Calculated properties

Q: What does r²SCAN+rVV10 give for bulk Hf₀.₅Zr₀.₅O₂ in the Pca2_1 phase (ordered alloy, at +2% biaxial strain in its (111) plane) (remark: not checked against measurements)?
A: The edge a of its 12-atom cell is 5.295 Å, the edge b of its 12-atom cell is 5.076 Å and the edge c of its 12-atom cell is 5.091 Å.

Task: estimate the r²SCAN+rVV10 result for bulk monoclinic (P21/c) ZrO2 (clamped to the polar phase's lattice in its (001) plane, twofold axis a along the polar phase's long axis) (remark: not checked against measurements).
Answer: edge a of its 12-atom cell 5.269 Å, edge b of its 12-atom cell 5.059 Å and edge c of its 12-atom cell 5.269 Å